First-principles data

formula; space group; system; functional; cell volume per atom [A^3/atom]
Mg2ZnO3; C2/m; -2% biaxial strain in the (001) plane; GGA-PBEsol; 9.2